Simulation summary

compound	space group	theory	Bader volume averaged over Hf sites [Å^3]	Bader volume averaged over Zr sites [Å^3]	Bader volume averaged over Ir sites [Å^3]
Hf2ZrIr	P4/mmm	r2SCAN meta-GGA	17.4	19.9	24.3